Computed values

RPBE ΔSCF on r2SCAN+rVV10 geometries gives a surface O atom (bonded to Ru, and to W of the adsorbate; 1.0 Å above the adsorbate-free surface's top heavy atom) beside reacted WCl6 (split into Cl4W (on O and Ru) and 2 × Cl (on Ru)) on Ru(0001)-(2×2) with 0.25 ML of O in hcp sites (areal coverage of 0.99 per square nanometer) (remark: its lab check passed, but had no case like this; other products may be lower) a core-level O 1s binding energy (from the Fermi level, calibrated to one measured line) of 530.52 eV.
PBEsol ΔSCF on r2SCAN+rVV10 geometries gives an O atom (bonded to H and C; accepting an H bond from O, donating 2 H bonds to O) of intact adsorbed 2,2,6,6-tetramethyl-3,5-heptanedione (enol) on amorphous Al2O3 with 7.2 OH per nm² (coverage 0.45 per nm²) (remark: its lab check passed, but had no case like this; one small patch, and a learned potential made the glass; the surface is metastable, as it has a lower form) a core-level O 1s binding energy (from the vacuum level of the adsorbate-free surface, calibrated to one measured line) of 538.86 eV and a core-level O 1s binding-energy shift (relative to the substrate's own line) of 2.82 eV.
PBEsol ΔSCF on r2SCAN+rVV10 geometries predicts that an O atom (in C4H10AlO; bonded to C and Al, and to Zr of the surface) of the adsorbed product of the step O-H* + AlMe2(OiPr) → O-AlMe(OiPr)* + CH4 on OH-terminated m-ZrO2(001) (7.5 bridging OH nm⁻²) (areal coverage of 0.93 per square nanometer) (remark: its lab check passed, but had no case like this; the product may have lower forms) has a core-level O 1s binding energy (from the vacuum level of the adsorbate-free surface, calibrated to one measured line) of 536.14 eV and a core-level O 1s binding-energy shift (relative to the substrate's own line) of 1.00 eV.
HSE06 ΔSCF on r2SCAN+rVV10 geometries predicts that a surface O atom (bonded to 2 Zn, and to Si of the adsorbate; 0.5 Å above the adsorbate-free surface's top heavy atom) beside the adsorbed product of the step SiH3* → SiH2* + H* (earlier: SiH3(NiPr2) dissociates at its bond to NiPr2) on clean (10-10) surface of wurtzite ZnO (areal coverage of 0.75 per square nanometer) (remark: its lab check passed, but had no case like this; the product may have lower forms) has a core-level O 1s binding energy (from the vacuum level of the adsorbate-free surface, calibrated to one measured line) of 536.33 eV and a core-level O 1s binding-energy shift (relative to the substrate's own line) of 0.96 eV.
RPBE ΔSCF on r2SCAN+rVV10 geometries predicts that an O atom (bonded to W, and to 3 Mo of the surface) of intact adsorbed WOCl4 on pristine molybdenum (110) substrate (areal coverage of 0.89 per square nanometer) (remark: its lab check passed, but had no case like this; partly dissociated, with a bond stretched by over 18%; at best metastable, as a reacted form is lower) has a core-level O 1s binding energy (from the Fermi level, calibrated to one measured line) of 530.88 eV.
r2SCAN ΔSCF on r2SCAN+rVV10 geometries predicts that a surface O atom (bonded to H and 2 Hf; 0.1 Å below the adsorbate-free surface's top heavy atom) beside reacted hexafluoroacetylacetone (enol) (split into C5HF6O2 (on Hf) and H (on O)) on fluorinated monoclinic HfO2(001), with 7.6 bridging F per nm² (coverage 0.95 per nm²) (remark: its lab check passed, but had no case like this; one of several forms of this termination; the surface is metastable, as it has a lower form; other products may be lower) has a core-level O 1s binding energy (from the vacuum level of the adsorbate-free surface, calibrated to one measured line) of 538.38 eV, a core-level O 1s binding-energy shift (relative to the substrate's own line) of 1.94 eV, an initial-state part of the O 1s shift (relative to the substrate's own line) of 0.82 eV and a final-state (screening) part of the O 1s shift (relative to the substrate's own line) of 1.12 eV.
r2SCAN ΔSCF on r2SCAN+rVV10 geometries gives an O atom (in O3; bonded to 2 O) of reacted O3 (turned into ClO3 (with Cl from the slab, on Si)) on low-cristobalite SiO2(101) with surface chlorine at an areal density of 4.9 nm⁻² (areal coverage of 0.61 per square nanometer) (remark: its lab check passed, but had no case like this; other products may be lower; less sure, as electrons probably drifted into a level that the hole pulls down) a core-level O 1s binding energy (from the vacuum level of the adsorbate-free surface, calibrated to one measured line) of 541.74 eV, a core-level O 1s binding-energy shift (relative to the substrate's own line) of 3.29 eV and a final-state (screening) part of the O 1s shift (relative to the substrate's own line) of -0.88 eV.
r2SCAN ΔSCF on r2SCAN+rVV10 geometries predicts that a surface O atom (bonded to H and Ga, and to In of the adsorbate; donating an H bond to O; level with the adsorbate-free surface's top heavy atom; one of 2 alike) beside the adsorbed product of the step O-H* + InMe3 → O-InMe2* + CH4 on GaN(0001), with OH on three in four of the top Ga atoms and H2O on the rest (coverage 0.95 per nm²) (remark: its lab check passed, but had no case like this; the slab has an unscreened polarization field; the surface is metastable, as it has a lower form; the slab's own field lowers the top's lines by roughly 0.2 eV against the substrate's; the product may have lower forms) has a core-level O 1s binding energy (from the vacuum level of the adsorbate-free surface, calibrated to one measured line) of 536.52 eV.
PBEsol ΔSCF on r2SCAN+rVV10 geometries gives a surface O atom (bonded to Ga, and to Si of the adsorbate; 0.4 Å above the adsorbate-free surface's top heavy atom) beside the adsorbed product of the step O-SiCl3* + H2O → O-SiCl2(OH)* + HCl (earlier: SiCl4 binds at O-H and loses Cl as HCl) on amorphous InGaZnO4 with 6.9 OH per nm² (coverage 0.86 per nm²) (remark: its lab check passed, but had no case like this; one small patch, and a learned potential made the glass; the surface is metastable, as it has a lower form; the product may have lower forms) a core-level O 1s binding energy (from the vacuum level of the adsorbate-free surface, calibrated to one measured line) of 536.27 eV and a core-level O 1s binding-energy shift (relative to the substrate's own line) of 1.63 eV.
LAK ΔSCF on r2SCAN geometries gives an O atom (bonded to 1 Ti at 1.99 Å and 2 Hf at 2.00 to 2.21 Å; 3.2 Å from the defect's centre; 1.9 Å into the monoclinic HfO2(001) from the electrode's outer plane) at C on O's site (1.5 Å outside the electrode's outer plane) in a stack of monoclinic HfO2(001) between Ti3AlC(001) electrodes (remark: atoms' shifts narrowly missed their lab check; one small model of the interface; atoms move off their sites; the stack's own moments are left out; the oxide's binding energies are probably too high) a core-level O 1s binding energy (from the Fermi level, calibrated to one measured line) of 530.56 eV.
RPBE ΔSCF on r2SCAN+rVV10 geometries predicts that an O atom (bonded to 3 Ta of the surface) of reacted CO2 (split into CO (on Ta) and O (on Ta)) on bare Ta(110) (coverage 0.81 per nm²) (remark: other products may be lower) has a core-level O 1s binding energy (from the Fermi level, calibrated to one measured line) of 530.44 eV.
PBEsol ΔSCF on r2SCAN+rVV10 geometries predicts that a surface O atom (bonded to H and Al; accepting an H bond from O, donating an H bond to O; level with the adsorbate-free surface's top heavy atom) beside intact adsorbed H2O on AlN(0001), with OH on three in four of the top Al atoms and H2O on the rest (coverage 1.00 per nm²) (remark: its lab check passed, but had no case like this; the slab has an unscreened polarization field; the surface is metastable, as it has a lower form; the slab's own field lowers the top's lines by roughly 0.55 eV against the substrate's) has a core-level O 1s binding energy (from the vacuum level of the adsorbate-free surface, calibrated to one measured line) of 536.46 eV.
r2SCAN ΔSCF on r2SCAN+rVV10 geometries predicts that a surface O atom (bonded to Ga, and to Mo of the adsorbate; 1.1 Å above the adsorbate-free surface's top heavy atom) beside reacted MoO2Cl2 (split into ClMoO2 (on Ga and O) and Cl (on Ga)) on bare β-Ga2O3(010) (coverage 0.73 per nm²) (remark: its lab check passed, but had no case like this; the surface is metastable, as it has a lower form; other products may be lower) has a core-level O 1s binding energy (from the vacuum level of the adsorbate-free surface, calibrated to one measured line) of 536.86 eV, a core-level O 1s binding-energy shift (relative to the substrate's own line) of 0.52 eV, an initial-state part of the O 1s shift (relative to the substrate's own line) of 0.87 eV and a final-state (screening) part of the O 1s shift (relative to the substrate's own line) of -0.35 eV.
PBEsol ΔSCF on r2SCAN+rVV10 geometries predicts that a surface O atom (bonded to 2 Ta, and to Si of the adsorbate; 1.8 Å below the adsorbate-free surface's top heavy atom) beside reacted SiMe3Cl (split into C3H9Si (on O) and Cl (with no bond to the surface)) on amorphous Ta2O5 with 4.7 OH groups/nm² (areal coverage of 0.79 per square nanometer) (remark: its lab check passed, but had no case like this; one small patch, and a learned potential made the glass; the surface is metastable, as it has a lower form; other products may be lower) has a core-level O 1s binding energy (from the vacuum level of the adsorbate-free surface, calibrated to one measured line) of 535.75 eV and a core-level O 1s binding-energy shift (relative to the substrate's own line) of 0.41 eV.
HSE06 ΔSCF on r2SCAN+rVV10 geometries gives a surface O atom (bonded to 2 Ti, and to In of the adsorbate; level with the adsorbate-free surface's top heavy atom; one of 2 alike) beside the adsorbed product of the step InMe3 → InMe2* + Me* on bare r-TiO2(110) (rutile phase) (areal coverage of 0.87 per square nanometer) (remark: its lab check passed, but had no case like this; the product may have lower forms) a core-level O 1s binding energy (from the vacuum level of the adsorbate-free surface, calibrated to one measured line) of 535.72 eV and a core-level O 1s binding-energy shift (relative to the substrate's own line) of -0.42 eV.
PBEsol ΔSCF on r2SCAN+rVV10 geometries predicts that an O atom (bonded to Mo, and to Pt of the surface) of intact adsorbed MoO2Cl2 on pristine platinum (111) substrate (areal coverage of 0.94 per square nanometer) (remark: its lab check passed, but had no case like this; partly dissociated, with a bond stretched by over 18%) has a core-level O 1s binding energy (from the Fermi level, calibrated to one measured line) of 530.00 eV.
HSE06 ΔSCF on r2SCAN+rVV10 geometries predicts that a surface O atom (bonded to Y, and to Ti of the adsorbate; 0.8 Å above the adsorbate-free surface's top heavy atom) beside the adsorbed product of the step O-H* + TiCl4 → O-TiCl3* + HCl on hydroxylated bixbyite Y2O3(111), with 3.1 bridging OH per nm² (coverage 0.52 per nm²) (remark: its lab check passed, but had no case like this; the product may have lower forms) has a core-level O 1s binding energy (from the vacuum level of the adsorbate-free surface, calibrated to one measured line) of 533.78 eV and a core-level O 1s binding-energy shift (relative to the substrate's own line) of 0.97 eV.
HSE06 ΔSCF on r2SCAN+rVV10 geometries predicts that an O atom (in O2; bonded to O) of reacted O3 (split into O (on N) and O2 (on Si)) on non-crystalline Si3N4 with 4.3 F and 4.3 NH terminations per nm² (areal coverage of 0.86 per square nanometer) (remark: its lab check passed, but had no case like this; one small patch, and a learned potential made the glass; the surface is metastable, as it has a lower form; other products may be lower; less sure, as electrons probably drifted into a level that the hole pulls down) has a core-level O 1s binding energy (from the vacuum level of the adsorbate-free surface, calibrated to one measured line) of 536.58 eV.
PBEsol ΔSCF on r2SCAN geometries predicts that an O atom (bonded to 2 Hf at 2.06 to 2.33 Å and 3 Ti at 2.22 to 2.36 Å; 1.4 Å outside the electrode's outer plane) in a stack of amorphous HfO2 between TiN(111) electrodes with 5.2 more O per nm² (remark: atoms' shifts narrowly missed their lab check; one small model of the interface; the stack has a lower, rebuilt form; the oxide's binding energies are probably too high) has a core-level O 1s binding energy (from the Fermi level, calibrated to one measured line) of 531.97 eV.
r2SCAN ΔSCF gives an O atom (bonded to 2 Hf at 2.10 to 2.11 Å and 2 Mo at 2.12 to 2.18 Å; 2.6 Å from the defect's centre; 1.7 Å into the monoclinic HfO2(010) from the electrode's outer plane) at interstitial O (1.5 Å outside the electrode's outer plane) in a stack of monoclinic-phase HfO2(010) capacitor with Mo(110) electrodes and 5.6 excess O atoms per nm² (remark: atoms' shifts narrowly missed their lab check; one small model of the interface; the oxide's binding energies are probably too high) a core-level O 1s binding energy (from the Fermi level, calibrated to one measured line) of 530.59 eV.
PBEsol ΔSCF on r2SCAN+rVV10 geometries gives an O atom (bonded to C, and to Ta of the surface; one of 4 alike) of intact adsorbed dicobalt hexacarbonyl tert-butylacetylene on distorted, bare (100) slab of cubic TaN (areal coverage of 0.65 per square nanometer) (remark: its lab check passed, but had no case like this; the thin slab distorts; the surface is metastable, as it has a lower form; a lower magnetic state wasn't used; partly dissociated, with a bond stretched by over 18%; the slab is probably too thin, so it may be 0.4 eV off) a core-level O 1s binding energy (from the Fermi level, calibrated to one measured line) of 532.08 eV.
r2SCAN ΔSCF on r2SCAN+rVV10 geometries gives a surface O atom (bonded to 4 La; 0.9 Å below the adsorbate-free surface's top heavy atom) beside reacted HCl (split into Cl (on La) and H (on O)) on clean hexagonal La2O3(0001) (areal coverage of 0.83 per square nanometer) (remark: its lab check passed, but had no case like this; other products may be lower; a little less sure, as it converged slowly) a core-level O 1s binding energy (from the vacuum level of the adsorbate-free surface, calibrated to one measured line) of 533.01 eV.
PBEsol ΔSCF on r2SCAN+rVV10 geometries gives an O atom (in OH; bonded to H, and to Si of the surface; donating an H bond to O; one of 2 alike) of reacted H2O2 (split into 2 × OH (on Si)) on Si(110) with a full monolayer of H, one bound to each top Si atom (areal coverage of 0.80 per square nanometer) (remark: other products may be lower) a core-level O 1s binding energy (from the vacuum level of the adsorbate-free surface, calibrated to one measured line) of 536.38 eV.
HSE06 ΔSCF on r2SCAN+rVV10 geometries predicts that an O atom (in C5O5W; bonded to C; 1.7 Å above the adsorbate-free surface's top heavy atom; one of 4 alike) of reacted W(CO)6 (split into C5O5W (on Ge) and CO (on Ge)) on p(2×2) asymmetric-dimer reconstruction of clean Ge(100) (areal coverage of 0.78 per square nanometer) (remark: its lab check passed, but had no case like this; other products may be lower) has a core-level O 1s binding energy (from the vacuum level of the adsorbate-free surface, calibrated to one measured line) of 537.55 eV.
HSE06 ΔSCF on r2SCAN+rVV10 geometries predicts that an O atom (bonded to H and C; donating an H bond to O) of intact adsorbed acetic acid on bare bixbyite In2O3(111) (coverage 0.56 per nm²) (remark: at best metastable, as a reacted form is lower) has a core-level O 1s binding energy (from the vacuum level of the adsorbate-free surface, calibrated to one measured line) of 536.98 eV and a core-level O 1s binding-energy shift (relative to the substrate's own line) of 2.08 eV.
LAK ΔSCF on r2SCAN geometries gives an O atom (bonded to 3 Ti at 2.18 to 2.19 Å and 2 Zr at 2.27 to 2.36 Å; 2.9 Å from the defect's centre; 1.3 Å outside the electrode's outer plane that the polarization points away from) at H on O's site (1.2 Å outside the electrode's outer plane that the polarization points away from) in a stack of o-Hf0.5Zr0.5O2 layer with TiN(111) contacts on both sides and a surplus of 5.6 O atoms per nm² (remark: atoms' shifts narrowly missed their lab check; one small model of the interface; the oxide has a head-to-head domain wall; the oxide's binding energies are probably too high) a core-level O 1s binding energy (from the Fermi level, calibrated to one measured line) of 531.40 eV.
r2SCAN ΔSCF on r2SCAN+rVV10 geometries predicts that an O atom (bonded to C, and to Ga of the surface) of intact adsorbed HCOOH on bare In0.5Ga0.5As(110) surface (areal coverage of 0.69 per square nanometer) (remark: its lab check passed, but had no case like this; the alloy is an ordered stand-in; less sure, as electrons probably drifted into a level that the hole pulls down) has a core-level O 1s binding energy (from the vacuum level of the adsorbate-free surface, calibrated to one measured line) of 537.81 eV.
PBEsol ΔSCF on r2SCAN+rVV10 geometries gives an O atom (bonded to H and C) of intact adsorbed acetylacetone (enol) on 4H-SiC (11-20), clean (areal coverage of 0.93 per square nanometer) (remark: at best metastable, as a reacted form is lower) a core-level O 1s binding energy (from the vacuum level of the adsorbate-free surface, calibrated to one measured line) of 537.03 eV.
r2SCAN ΔSCF on r2SCAN+rVV10 geometries gives a surface O atom (bonded to Cu, and to C and Al of the adsorbate; 1.2 Å above the adsorbate-free surface's top heavy atom) beside reacted AlEt3 (split into C4H10Al (on Cu and O) and C2H5O (with O from the slab, with no bond to the surface)) on bare Cu2O(111) surface (areal coverage of 0.81 per square nanometer) (remark: its lab check passed, but had no case like this; another termination may be more stable; the surface is metastable, as it has a lower form; other products may be lower) a core-level O 1s binding energy (from the vacuum level of the adsorbate-free surface, calibrated to one measured line) of 537.13 eV, a core-level O 1s binding-energy shift (relative to the substrate's own line) of 1.39 eV, an initial-state part of the O 1s shift (relative to the substrate's own line) of -0.03 eV and a final-state (screening) part of the O 1s shift (relative to the substrate's own line) of 1.42 eV.